We ran HSE06 on AlAu$_2$Te$_3$ [Cc] and found that its calculated band gap is 0.0 eV.
We ran r2SCAN+rVV10 on Ra(H2PO2)2 [Ccce] and found that its formation energy is -1.6 eV/atom.
When GaIn$_2$Ir$_2$ [Ibam] is calculated with r²SCAN, the field gradient Vzz (In) is 20.0 ×10²¹ V/m², the field gradient's asymmetry (In) is 0.95, the quadrupole coupling size (In) is 373 MHz, the highest NQR line (In) is 57.3 MHz, the field gradient Vzz (Ga) is 12.6 ×10²¹ V/m² and the field gradient's asymmetry (Ga) is 0.81.
When NbIr2Cu [I4/mmm] is calculated with r²SCAN, the wavelength (dip in reflectance) is 610 nm and the reflectance (dip in reflectance) is 52 %.
When La$_2$N$_4$SnSr [Cmcm] is calculated with r²SCAN, the hole mass (along a) is 1.3 m_e, the hole mass (along b) is 3.3 m_e and the hole mass (along c) is 5.0 m_e.
We ran r²SCAN on MgZn$_3$ [Pmmn] and found that its volume is 16 Å³/atom.
We ran r²SCAN on CuIr$_2$Sr$_2$ [Immm] and found that its shear modulus is 38.5 GPa, its Young's modulus is 101 GPa, its Poisson ratio is 0.31, its density is 9.28 g/cm³, its hydrostatic bulk modulus is 82.7 GPa and its universal anisotropy index is 0.84.
We ran r²SCAN on PdS$_4$V$_2$ [P$\bar{1}$] and found that its formation energy is -1.0 eV/atom.
When Sc2Pd [Pnma] is calculated with r²SCAN, the mean Bader charge (Sc) is 1.40 e and the mean Bader charge (Pd) is -2.81 e.
When AsBa$_2$Bi [Cmcm] is calculated with r2SCAN+rVV10, the reflectance (450 nm) is 40 %, the reflectance (550 nm) is 35 %, the reflectance (633 nm) is 34 % and the reflectance (650 nm) is 33 %.
We ran r²SCAN on NbSnTiV [F$\bar{4}$3m] and found that its magnetic moment is 0.0 μB/atom.
We ran r²SCAN on O$_{12}$RbSe$_2$V$_3$ [P6$_3$] and found that its bulk over shear modulus is 1.82, its longitudinal sound speed is 4.27 km/s, its transverse sound speed is 2.41 km/s, its mean sound speed is 2.68 km/s, its Debye temperature is 331 K and its minimum lattice thermal conductivity is 0.87 W/(m K).
When Ir$_3$MgNb$_2$Sb$_3$ [Cc] is calculated with r²SCAN, the electron density of states mass is 0.59 m_e, the effective density of conduction states at 300 K is 1.1e+19 per cm³, the distance to the next conduction band is 0.68 eV, the hole mass is 1.9 m_e, the hole density of states mass is 4.9 m_e and the effective density of valence states at 300 K is 2.7e+20 per cm³.
We ran r²SCAN on I$_2$O$_8$RbV [P$\bar{1}$] and found that its electron mass (at 6° from a) is 2.5 m_e and its electron mass (at 10° from b) is 28 m_e.
When CoCrMg$_{30}$O$_{32}$ [P4/mmm] is calculated with r2SCAN+U, the site moments (Co) is 1.83 μB and the site moments (Cr) is 2.45 μB.
When RhCuGe [P4/nmm] is calculated with r²SCAN, the electrons per atom (filled shells, Rh 4d) is 8.5, the band centre from the Fermi level (filled shells, Rh 4d) is -2.90 eV, the electrons per atom (filled shells, Cu 3d) is 9.7, the band centre from the Fermi level (filled shells, Cu 3d) is -3.89 eV, the electrons per atom (filled shells, Ge 4s) is 1.4 and the band centre from the Fermi level (filled shells, Ge 4s) is -10.06 eV.